First-principles data

1. platinum(IV) sulfide (PtS2) in P63mc: r2SCAN+rVV10 maximum eigenvalue of the hole effective-mass tensor 2.36 mₑ, energy separation between the highest and second-highest valence bands at the VBM k-point 0.32 eV, smallest splitting between the lowest and next conduction bands near the conduction band minimum 0.80 eV, minimum VB1–VB2 splitting over states near the VBM 0.00 eV, Nv*K* (holes) 8.6
2. SrBeO2 in Cmce: r²SCAN maximum eigenvalue of the hole effective-mass tensor 25.95 mₑ, energy separation between the highest and second-highest valence bands at the VBM k-point 0.15 eV, smallest splitting between the lowest and next conduction bands near the conduction band minimum 0.47 eV, minimum VB1–VB2 splitting over states near the VBM 0.06 eV, magnitude of the exchange splitting of the conduction band edge 0.00 eV, absolute VBM offset between spin channels 0.00 eV
3. calcite-type indium orthoborate in R-3c: r²SCAN maximum eigenvalue of the hole effective-mass tensor 4.03 mₑ, energy separation between the highest and second-highest valence bands at the VBM k-point 0.57 eV, smallest splitting between the lowest and next conduction bands near the conduction band minimum 3.39 eV, minimum VB1–VB2 splitting over states near the VBM 0.19 eV, magnitude of the exchange splitting of the conduction band edge 0.00 eV, absolute VBM offset between spin channels 0.00 eV
4. Sn2SI2 in R-3m: r²SCAN maximum eigenvalue of the hole effective-mass tensor 0.37 mₑ, energy separation between the highest and second-highest valence bands at the VBM k-point 1.78 eV, smallest splitting between the lowest and next conduction bands near the conduction band minimum 0.71 eV, minimum VB1–VB2 splitting over states near the VBM 1.64 eV, average in-plane hole effective mass (r2SCAN) 0.22 mₑ